First-principles data

compound & space group & case & functional & remark & result \\
\hline
InAl₄As₂Sb₃ & No. 8 & - & PBEsol & - & computed smallest direct gap 0.811 eV \\
TiSn2PtSe8 & P1 & neutral Se vacancy (site 3 of 8), 24-atom cell, from the pure elements & rev-vdW-DF2 & doubtful: it includes the strain energy of another functional's geometry & E_f 1.00 eV \\
Ta₂CrPd₉ & No. 123 & Bᵢ⁰, 24-atom simulation cell, with respect to the elemental phases & MACE-MPA-0 (machine-learned potential) & - & E_f 0.82 eV \\
TaNb₂WO₈ & No. 44 & - & optPBE-vdW & doubtful: it includes the strain energy of another functional's geometry & formation energy from the elements -2.37 eV/atom \\
Bi4Si3O12 & I-43d & Co substituting for Si, 1 in 6 & HSE06 & - & computed gap between the highest occupied and lowest unoccupied levels 2.197 eV; net spin magnetization integrated over the cell 5 μ_B; highest spin moment of any atom 3.200 μ_B \\
pyrite-type RhO₂ & - & (001) facet, film thickness 14.4 Å & SevenNet-l3i5 (machine-learned potential) & - & surface energy per unit area 1.56 J m-2 \\
CoNi2Cu3Al6 & Cmmm & - & AM05 & doubtful: the smearing may have much effect on the result & highest spin moment of any atom 0.001 μ_B \\
ZrNb₂WN₄ & No. 156 & (112̄0) facet, film thickness 4.5 Å & r2SCAN & - & surface energy per unit area 2.30 J m-2 \\
C14 Laves phase ScTc₂ & - & - & LDA & - & N(E) within ~0.4 eV of EF 0.943 states/eV per atom \\
YLuO₃ & No. 161 & (112̄0) facet, film thickness 8.5 Å & HSEsol & - & ionization potential 6.59 eV \\
CsRbSn2O3 & R-3m & neutral Rb vacancy, 28-atom cell & r2SCAN & - & computed maximum gap around the Fermi energy 1.639 eV; computed gap between the highest occupied and lowest unoccupied levels 0.000 eV \\
BaCaGa & No. 129 & - & r2SCAN & - & formation energy from the elements -0.33 eV/atom \\
Hf₄Ir₃Cu & No. 25 & Zn(Cu), 1 of 4 replaced & optB88-vdW & doubtful: it includes the strain energy of another functional's geometry & substitution energy E_sub -0.16 eV \\
AgCu₂ & No. 12 & Cu(Ag)⁰ (12-fold site), silver-rich, 36 atoms/cell & r2SCAN & - & E_f 0.31 eV \\
PtTe₂ & No. 186 & sheet, layer count 1 & r2SCAN+D3(BJ) & - & average nearest-neighbor distance 2.685 Å; out-of-plane distance between the outermost atoms 2.811 Å; cell parameter a 3.963 Å \\
ilmenite-type CaSnO₃ & - & Bi(Sn), 1 of 8 replaced & HSE06 & - & computed gap between the highest occupied and lowest unoccupied levels 1.123 eV; net spin magnetization integrated over the cell 1 μ_B; highest spin moment of any atom 0.166 μ_B \\